DFT results

[PBEsol] Mg4Cd3O7 (space group I4/mmm): volume per atom = 11.2 Å3/atom
[LDA] Zr3Te (space group Pm-3m): density of states within about 0.2 eV of the Fermi energy = 1.177 states/eV per atom
[PBEsol+DMFT] LaRuAs2 (space group R-3m): max. long-lived d moment (PM state) = 0.152 μ_B, largest instantaneous d-shell magnetic moment = 1.450 μ_B, quasiparticle mass renormalization = 1.118
[HSE06] wurtzite ZnO (space group P63mc): theoretical band-gap energy = 2.51 eV; vs experimental value: band gap 3.44 eV (wurtzite, low temperature)
[LDA] WGe2 (space group I4/mmm), under biaxial strain of -1% in the (001) plane: density of states within about 0.2 eV of the Fermi energy = 0.292 states/eV per atom, mean Fermi velocity ⟨vF⟩ = 4.841 10⁵ m/s, energy difference ΔE with respect to the unstrained lattice = 4.390 meV/atom, mean in-plane normal stress in the tension-positive convention = -4.676 GPa
[r2SCAN+D3(BJ)] ScBi3Se6 (space group R3m): theoretical density = 6.845 g/cm³, mean nearest-neighbor separation = 2.819 Å, unit-cell edge length a = 4.063 Å, length of lattice vector c = 58.31 Å, average Bi-site bond length (6 nearest neighbors) = 2.953 Å
[r2SCAN] Be2Zn3S2Se3 (space group R3m): volume per atom = 19.3 Å3/atom
[PBEsol] ordered Cs0.75Rb0.25Au (space group Pm-3m): theoretical direct gap Eg,dir = 1.520 eV
[PET-MAD-S 1.6 (machine-learned potential)] chalcopyrite BeGeN2, under biaxial strain of +1.6% in the (100) plane: energy difference ΔE with respect to the unstrained lattice = 5.192 meV/atom, mean in-plane normal stress in the tension-positive convention = 5.479 GPa
[HSE06] Fe2Rh4SnPb (space group Cmmm): magnetic moment = 1.07 Bohr magnetons per atom
[MS2] NiPdIn4 (space group P4/mmm) (remark: doubtful): density of states within about 0.4 eV of the Fermi energy = 0.372 states/eV per atom
[PBEsol] orthorhombic PtSi (space group Pnma), under biaxial strain of +3% in the (100) plane: first-shell Pt bond distance (max.) = 2.995 Å, εzz (z normal to the (100) plane) = -2.542 %
[rVV10] ordered TiPtS3Te0.5Se0.5 (space group Cm) (remark: without LO-TO splitting): highest Γ-point phonon frequency = 409 1/cm
[TASK] ordered Ta0.5Nb0.5CoSi (space group P-4m2), under biaxial strain of +0.75% in the (001) plane: theoretical direct gap Eg,dir = 1.710 eV
[PBEsol] CaPtLi2 (space group P4/mmm): density of states within about 0.2 eV of the Fermi energy = 0.330 states/eV per atom, Hill-averaged shear modulus GH = 20.94 GPa, Young's modulus (Voigt–Reuss–Hill average) = 53.69 GPa, c11 = 78.54 GPa, c12 = 54.30 GPa, c13 = 18.58 GPa
[LDA] ZrTe (space group I41md): lowest zone-center optical phonon frequency (negative if imaginary) = 109.6 1/cm